Simulation summary

1. YRh2Sn (P63/mmc): DFT (r2SCAN) interband ε2 (0.5 eV) 86, interband ε2 (0.75 eV) 40, interband ε2 (1 eV) 29, interband ε2 (1.25 eV) 29, interband ε2 (1.5 eV) 26, interband ε2 (2 eV) 16
2. ZrIr5P (P4/mmm): DFT (r2SCAN) interband ε2 (0.5 eV) 52, interband ε2 (0.75 eV) 58, interband ε2 (1 eV) 40, interband ε2 (1.25 eV) 27, interband ε2 (1.5 eV) 26, interband ε2 (2 eV) 17
3. Ti6O2N (Pnnm): DFT (r2SCAN) interband ε2 (0.5 eV) 46, interband ε2 (0.75 eV) 31, interband ε2 (1 eV) 32, interband ε2 (1.25 eV) 28, interband ε2 (1.5 eV) 24, interband ε2 (2 eV) 21
4. Mg6Ag2Al (Immm): DFT (r2SCAN) interband ε2 (3 eV) 4.7, interband ε2 (5 eV) 1.1